Simulation summary

Q: What does PET-MAD, anharmonic (SCPH), static frequency at 300 K, on a structure that the potential relaxed and DFT didn't give for tungsten dinitride in P6_422 (temperature: 300)?
A: The lowest static optical phonon frequency at Γ (SCPH, ML potential, 300 K) is -23 cm^-1.

Q: What does DD-r2SCANH with spin-orbit coupling give for CuMg2GaS4 in I-42m?
A: The calculated band gap E_g is 3.50 eV.

Q: What does r2SCAN with independent particles and HSE06's gap give for BaCu2O2 in I4_1/amd (gap: HSE06, wavelength: 589, thickness: 500)?
A: The spread in the absorption edge across light polarizations is 0.70 eV, the α at λ = 589 nm is 0.00 per μm, the theoretical maximum solar cell efficiency for a film 500 nm thick is 7.2 % and the independent-particle electronic dielectric constant is 4.99.

Task: estimate the r2SCAN result for chalcopyrite BeSnAs2 in I-42d (temperature: 300, doping: 20).
Answer: complexity factor N_v*K* at an electron doping level of 10²⁰ cm⁻³ and T = 300 K 2.6, n-type power factor anisotropy at room temperature (best-axis peak over worst-axis value at the same doping) 8.0, p-type N_v*K* at room temperature and a carrier density of 10²⁰ cm⁻³ 2.4 and p-type PF_best/PF_worst at room temperature and the optimal doping for the best axis 1.2

Task: estimate the r2SCAN result for a (110)-oriented surface of Sr3Au8Sn3 in Pnnm.
Answer: vacuum work function 3.87 eV

Q: What does the study of a defect (r2SCAN, against HSE06's band edges) give for Cl at an interstitial site in CuHg2BSe4 in I-4?
A: The defect formation energy E_f (E_F at midgap, most favorable chemical potentials) is 1.90 eV and the midgap interstitial formation energy E_form relative to the elemental phase is 0.52 eV.

Q: What does r2SCAN give for the (130) surface of BaZnOSe in Cmcm?
A: The surface energy σ is 0.51 J/m^2.

Q: What does r2SCAN give for Dy2SbSe in Pmmn?
A: The E_form is -1.71 eV per atom.

In experiments on Cu2ZnSnS4 (I-4), the ionisation energy is 5.28 eV (single crystal, XPS).
Q: What does r2SCAN+rVV10 give for a (102)-oriented surface of stannite-type CZTS (against: GaAs)?
A: The ionisation potential from a semi-local functional is 5.52 eV and the electron affinity (semilocal DFT) is 5.17 eV.

Task: estimate the r2SCAN result for Pb2WO5 in C2/m.
Answer: mass density 7.98 g/cm3, energy above the convex hull of competing phases 5 meV per atom and cohesion energy 5.35 eV per atom

Task: estimate the RPA on RPBE's orbitals, for r2SCAN+rVV10's lowest face result for SrScPt in P4/nmm.
Answer: surface energy in the random phase approximation 0.43 J/m^2

Task: estimate the HSE06 result for CsYI4 in C2/c.
Answer: calculated smallest direct gap 4.07 eV